DFT results

With DFT (r2SCAN), we obtain for K5AgO2S (P4/mmm) (on the lattice of K5AuO2S) a frequency of the lowest Γ-point optical mode (negative values denote imaginary frequencies) of 51.34 cm^-1.

With DFT (r2SCAN), we obtain for V<sub>5</sub>Pd (Cmmm) (uniaxial strain ∥ [001]: -1.5%) (remark: without LO-TO splitting) a highest optical phonon frequency at Γ of 295 cm^-1.